Task: estimate the r²SCAN result for hexagonal Ag4Pt2GaSi (#187) (in the unit cell of Mg4Pt2GaSi).
Answer: D(E) averaged from about 0.2 eV below to about 0.2 eV above E_F 0.391 states/eV per atom